DFT results

Crystal  Method  Remark  Result
Cl diffusion in bulk bcc W  RPBE  the same calculation in r2SCAN missed its lab check  activation enthalpy of diffusion, including any defect formation enthalpy 3.87 eV
Al diffusion along the Σ5 (310)[001] symmetric tilt grain boundary in fcc Cu  RPBE  the same calculation in r2SCAN missed its lab check; may depend on the cell's width  Q = E_f + E_m along [13̄0] (E_f = 0 if no defect must form) 0.96 eV; change in diffusion activation energy from bulk to boundary (direction of lowest activation energy) -0.93 eV; activation enthalpy of s·δ·D_gb relative to volume diffusion, lowest-energy direction -1.03 eV
C transport along the Σ7 symmetric tilt grain boundary of fcc Rh (boundary plane (321), tilt axis [1̄11])  PBEsol  the same calculation in r2SCAN missed its lab check  Q = E_f + E_m along [1̄11] (E_f = 0 if no defect must form) 0.56 eV; Q = E_f + E_m along [14̄5] (E_f = 0 if no defect must form) 0.94 eV; change in diffusion activation energy from bulk to boundary (direction of lowest activation energy) -1.26 eV; activation enthalpy of s·δ·D_gb relative to volume diffusion, lowest-energy direction -1.67 eV
Cr diffusion along the Σ9 (221)[11̄0] STGB in fcc Au  PBEsol  the same calculation in r2SCAN missed its lab check  Q = E_f + E_m along [11̄0] (E_f = 0 if no defect must form) 1.17 eV; Q = E_f + E_m along [114̄] (E_f = 0 if no defect must form) 1.17 eV
F diffusion along the Σ5 (310)[001] symmetric tilt grain boundary in bcc Mo  PBEsol  the same calculation in r2SCAN missed its lab check  Q = E_f + E_m along [001] (E_f = 0 if no defect must form) 0.76 eV; Q = E_f + E_m along [13̄0] (E_f = 0 if no defect must form) 0.76 eV; change in diffusion activation energy from bulk to boundary (direction of lowest activation energy) 0.10 eV; activation enthalpy of s·δ·D_gb relative to volume diffusion, lowest-energy direction -2.20 eV
O diffusing along the (112̄2)[11̄00] STGB of hcp Ru  PBEsol  the same calculation in r2SCAN missed its lab check  Q = E_f + E_m along [11̄00] (E_f = 0 if no defect must form) 1.17 eV; Q = E_f + E_m along [112̄3̄] (E_f = 0 if no defect must form) 0.80 eV; change in diffusion activation energy from bulk to boundary (direction of lowest activation energy) -0.24 eV; activation enthalpy of s·δ·D_gb relative to volume diffusion, lowest-energy direction -0.93 eV
Ag self-diffusion along the Σ9 (221)[1-10] symmetric tilt grain boundary in fcc Ag  PBEsol  the same calculation in r2SCAN missed its lab check  Q = E_f + E_m along [11̄0] (E_f = 0 if no defect must form) 0.80 eV; Q = E_f + E_m along [114̄] (E_f = 0 if no defect must form) 0.80 eV